| Crystal | Symmetry | Case | Method | Remark | Result |
|---|---|---|---|---|---|
| bare W(110) | - | reaction Hf(OiPr)4 → Hf(OiPr)3* + OiPr* (Hf(OiPr)4 = tetraisopropoxohafnium) at a full inhibitor layer of acetylacetone (enol) (bound by Hacac → C5H7O2* + ½ H2; 2.7 per nm²), 1.48 nm² cell | rev-vdW-DF2//r2SCAN+rVV10 | not checked against measurements; an unconfirmed saddle | TS energy relative to separated reactants 2.34 eV; activation barrier from the adsorbed state 3.09 eV; E_TS(inhibited) − E_TS(uninhibited), each at its best site 5.24 eV |
| H interstitial near the interface between HfO2/SiO2 and Si0.75Ge0.25(001) strained to Si | - | 1.6 Å into the amorphous SiO2 from interface 4, the lower (001) face of Si0.75Ge0.25 against SiO2, bonded to 1 O at charge +1, bonded to 1 Si at charge -1 | HSE06 | one site in one model | total spin magnetization in charge state -1 0.00 Bohr magnetons; minimum bond length at the H atom (H–Si bond), charge state -1 1.497 Å; Q(H) from IAO analysis, charge state -1 -0.17 e |
| low-density a-InGaZnO4 model with ρ = 5.53 g·cm⁻³ | - | Ga atom (bonded to 4 O; 3.90 Å from the defect) at an O vacancy holding one H (charge -1; as H on metal; the missing O was bonded to 2 In and 1 Zn; nearest metals Zn at 1.7 Å, In at 1.7 Å, In at 2.3 Å, Zn at 3.2 Å and In at 3.3 Å) | LAK on r2SCAN geometries | such values missed their lab check; a learned potential made the glass; metals trap two of the electrons, and in HSE06 such forms are almost never as stable as charge +1 | ⁷¹Ga QCC (C_Q) -14.4 MHz |
| adsorbate-free (111) surface of CoSi2 with Si/Co/Si as its top three atomic layers | - | Cl atom (bonded to Ta; Cl-Ta 2.28 Å; one of 2 alike) of intact adsorbed TaCl5, coverage 0.91 per nm² | RPBE ΔSCF on r2SCAN+rVV10 geometries | not checked against measurements; at best metastable, as a reacted form is lower | Cl 2p3/2 binding energy shift relative to Cl bonded to Ta in gas-phase TaCl5 (2.32 Å from its heavy neighbor), with the adsorbate-free surface's work function added -1.91 eV |
| bare Ru(0001) | - | surface Ru atom (bonded to 9 Ru, and to N of the adsorbate; 0.1 Å above the adsorbate-free surface's top heavy atom; one of 2 alike) beside the adsorbed product of the step Ti(NMe2)4 → Ti(NMe2)3* + NMe2*, coverage 0.99 per nm² | r2SCAN on r2SCAN+rVV10 geometries | the product may have lower forms | Ru Bader charge (ground state) 0.12 e; Bader charge of Ru with the core hole (hole charge included) -0.16 e; CLS_max − CLS_min for Ru 3d5/2 over like atoms (initial state) 0.06 eV |
| amorphous HfO2 with 6.7 OH per nm² | - | recoil ejection of OH from the surface, kick along the outward normal to the group OH as a whole, which has 1 O-Hf bond to the surface and whose O lies 0.54 Å below the highest atom, 1.19 nm² cell at 0 K | HSE06 on r2SCAN geometries | not checked against measurements; a learned potential made the glass | single-point removal energy of neutral OH with no geometry optimization 5.81 eV |
| reaction AlH3(N(CH3)3)* → AlH2(N(CH3)3)* + H* on Al-terminated RuAl(100) precovered with 22.3 Ru per nm² | - | 1.07 nm² cell | optB88-vdW//rev-vdW-DF2 | the same calculation in rev-vdW-DF2 missed its lab check on clean surfaces' barriers; a bond is so stretched that an adsorbate may be little more than its pieces; the program warned about an electronic state; a pose with a barely broken bond is lower; an adsorbed state may be short-lived; it may split as it lands; the layer is metastable | forward barrier E_a,fwd, referenced to the adsorbed reactant 0.11 eV |
| amorphous In-Ga-Zn oxide (In:Ga:Zn = 2:1:2) | - | Zn atom (neighbours O at 2.03, 2.05, 2.06 and 2.09 Å; nearest metal In at 2.97 Å; 2.15 Å from the defect) at an O vacancy (charge +1; the missing O was bonded to 2 Ga and 1 Zn; nearest metals Ga at 1.6 Å, Zn at 2.2 Å, Ga at 2.7 Å, Zn at 2.9 Å and Ga at 3.4 Å) | HSE06 on r2SCAN geometries | not checked against measurements; a learned potential made the glass; the isotropic part lacks core polarization; this form is never the stable one in HSE06 | isotropic HFCC of ⁶⁷Zn 43.7 MHz; principal value of A(⁶⁷Zn) with the smallest magnitude 38.7 MHz; principal ⁶⁷Zn hyperfine coupling constant of intermediate magnitude 41.3 MHz; principal value of A(⁶⁷Zn) with the largest magnitude 51.1 MHz |
| bixbyite diindium trioxide | Ia-3 | H_i-Ga_In complex, charge +1, on the In site with 6 O at 2.13 to 2.23 Å, atom: In with 6 O at 2.16 to 2.21 Å, 2.3 Å from the defect | PBEsol ΔSCF on r2SCAN geometries | such values missed their lab check, which had only other elements | In 3d core-level shift relative to the same site in the perfect crystal 0.54 eV; In 3d BE shift referenced to the mean over In sites in the pristine host 0.55 eV |
| an adlayer of BH on Ir(211) | - | 1.09 nm² cell | rev-vdW-DF2 | - | electron work function at a surface coverage of 23.8 nm⁻² 4.58 eV; mean net charge per adsorbate from Bader analysis, coverage 23.8 per nm² 0.21 e |
| gaseous HfCpBr2⁻ | - | singlet, anion of: dibromo(cyclopentadienyl)hafnium | r2SCAN-D4//ωB97X-D3(BJ) | a ground state's spin is unsure | electronic energy of the triplet state with respect to the singlet state -0.10 eV |
| wurtzite ZnO with Li on 8.33% of the cation sites and In on 8.33% of the cation sites | - | stress-free, one quasi-random Zn40Li4In4O48 cell, single domain | PBEsol | not checked against measurements; the gap is narrow, which makes responses unsure | stiffness matrix element C11 180 GPa; stiffness matrix element C12 108 GPa; stiffness matrix element C13 91 GPa; stiffness matrix element C33 164 GPa; stiffness matrix element C44 34 GPa |
| the gas-phase reaction SbH2(iPr) → SbH2 + iPr | - | - | a collision-limit estimate on ωB97M-V//PBE0-D3(BJ) | not checked against measurements | log10 of the upper-bound first-order rate constant (s⁻¹) in the high-pressure limit at 200 °C -4.3; log10 of the upper-bound first-order rate constant (s⁻¹) in the high-pressure limit at 300 °C -0.3; log10 of the upper-bound first-order rate constant (s⁻¹) in the high-pressure limit at 400 °C 2.4 |
| the reaction NiO* → Ni* + O* on Ni(111) | - | - | rev-vdW-DF2 | the saddle has no imaginary mode on a rigid slab | stretched Ni-O bond length in the TS geometry (bond breaking) 2.39 Å; Q_ads^TS (Bader, net) -0.66 e; zero-point energy contribution to the forward activation barrier 0.00 eV |
| gaseous Zr(NH2)2(NMe2)2 | - | name: diamidobis(dimethylamido)zirconium | binary-encounter-Bethe (BEB) theory on Hartree-Fock orbitals with an ωB97M-V threshold | not checked against measurements; Hartree-Fock's electronic state may differ from DFT's | total EI cross section (8 eV) 0.0380 Å²; total EI cross section (10 eV) 0.567 Å²; total EI cross section (12 eV) 1.65 Å²; total EI cross section (15 eV) 3.89 Å²; total EI cross section (20 eV) 9.09 Å²; total EI cross section (30 eV) 16.8 Å² |
| single Sb adatom on suspended graphene with a six-atom vacancy formed by removing one hexagonal ring | - | - | HSE06+rVV10 on r2SCAN+rVV10 geometries | the same calculation in r2SCAN+rVV10 missed its lab check; the saddle is unconfirmed | transition-state energy for penetration relative to the free atom -5.97 eV; transition-state energy for passing through the sheet, relative to an adatom on the pristine sheet -5.78 eV |